First-principles data

## orthorhombic Zr₃InC (Cmcm, no. 63), (011)-oriented surface
DFT-r2SCAN results
workfunction: 3.60 eV

## C15 ScAl₂, (331)-oriented surface
r2SCAN+rVV10 results
workfunction: 3.75 eV

## orthorhombic Ca₂Cu (Pnma, no. 62), (001)-oriented surface
optB88-vdW results
workfunction: 3.06 eV

## tetragonal Ni₃Si (I4̄, no. 82), (100)-oriented surface, NM calculation
DFT-r2SCAN results
workfunction: 4.91 eV

## L10 FePt, (101)-oriented surface
DFT-r2SCAN results
workfunction: 4.74 eV

## triclinic Mg₆Ni (P1̄, no. 2), (013̄)-oriented surface, NM calculation
DFT-r2SCAN results
workfunction: 3.89 eV

## La4Si3 (I-43d), (100) surface
DFT-r2SCAN results
workfunction: 1.99 eV

## tetragonal FeCo₂ (I4/mmm, no. 139), (110)-oriented surface
DFT-r2SCAN results
workfunction: 4.86 eV